[rev-vdW-DF2] reaction Ir(C2H4)2(acac)* → Ir(C2H4)(acac)* + C2H4* on Ir(211) precovered with 7.7 CO per nm², 1.82 nm² cell, acac: acetylacetonate (remark: DFT didn't follow the whole path): Ir–C distance in the transition state, breaking bond = 2.61 Å, abs(ν_imag) at the TS, rigid slab = 194 1/cm, total net Bader charge of the adsorbed species in the TS geometry = 0.53 e, change in forward activation energy on including zero-point energy = -0.05 eV